crystal, system, method, e²qQ/h for ²⁵Mg [MHz], EFG asymmetry parameter η, net unpaired spin inside the atomic Voronoi polyhedron [electrons]
rock-salt magnesia, "Os_Mg center, charge -1, spin 1/2, about D4h symmetry, nucleus: Mg with 6 O at 2.08 to 2.13 Å, 2.94 Å from the atom with the most spin, mean of 4 alike", HSE, -1.10, 0.07, 0.000